Simulation summary

a-(SiO2)0.77(SrO)0.23; r²SCAN+rVV10 (remark: a learned potential made the glass); material density 2.851 g/cm^3; tensile modulus 61.7 GPa; mean cationic coordination number ⟨CN⟩ 4.61; average nearest-neighbor bond length 1.949 Å; E_form -3.07 eV per atom
a-ZrO2–HfO2 (78 mol% ZrO2, 22 mol% HfO2); r²SCAN+rVV10 (remark: a learned potential made the glass); material density 6.615 g/cm^3; tensile modulus 153 GPa; mean cationic coordination number ⟨CN⟩ 6.80; average nearest-neighbor bond length 2.138 Å; E_form -3.69 eV per atom
a-(Y2O3)0.667(TiO2)0.333; r²SCAN+rVV10 (remark: a learned potential made the glass); material density 5.056 g/cm^3; tensile modulus 119 GPa; mean cationic coordination number ⟨CN⟩ 6.30; average nearest-neighbor bond length 2.238 Å; E_form -3.76 eV per atom
a-In2O3–SnO2 (66.7 mol% In2O3, 33.3 mol% SnO2); r²SCAN+rVV10 (remark: a learned potential made the glass); material density 6.799 g/cm^3; tensile modulus 106 GPa; mean cationic coordination number ⟨CN⟩ 5.68; average nearest-neighbor bond length 2.139 Å; E_form -1.77 eV per atom